First-principles data

At the r2SCAN+U level, CaMnO3 in Pnma shows a volume of 10.3 Å3/atom.

According to r2SCAN+U, NiKO2 in C2/m has a calculated band gap of 1.90 eV.

According to r2SCAN, LiNa7O4 in P-43m has a mass density of 2.43 g/cc, a formation energy with respect to competing phases of 44 meV per atom and a cohesive energy per atom of 3.10 eV per atom.

According to HSE06, Hf2BaRaO6 in P6_3/mmc has a ΔE_f of -3.29 eV per atom.

According to PBE, GaNiTb in Pnma has a bulk modulus B of 91 GPa.

According to r2SCAN, CaB2O4 in Aea2 has a total magnetic moment per atom of 0.00 Bohr magnetons per atom.

At the r2SCAN+U level, V2LiF5 in Imm2 shows a spin polarisation of the current along its most favourable direction of 0.0 %, a max. AM spin splitting of 0.00 eV, an average altermagnetic spin splitting of 0.000 eV and an energy of the lowest non-altermagnetic order relative to the lowest altermagnetic order of -4.6 meV per magnetic atom.

According to HSEsol, InBiCs2Br6 in P2_1/c has a volume of 39.6 Å3/atom.